Calculated properties

compound, space group, case, method, result
Al₂GaSb₃, "P3m1, no. 156", at 2 GPa, DFT (PBEsol), unit-cell parameter a 4.300 Å; lattice parameter c 10.53 Å; crystallographic density Dx 4.816 g/cm3; average distance from each atom to its closest neighbor 2.629 Å; distance from aluminum to the closest atom in its first coordination shell 2.634 Å; maximum first-shell bond length around aluminum 2.642 Å
BiInS₂, "P6̄m2, no. 187", at 6 GPa, DFT (PBEsol), unit-cell parameter a 3.554 Å; lattice parameter c 8.694 Å; crystallographic density Dx 6.774 g/cm3; average distance from each atom to its closest neighbor 2.585 Å; distance from bismuth to the closest atom in its first coordination shell 2.739 Å; maximum first-shell bond length around bismuth 2.739 Å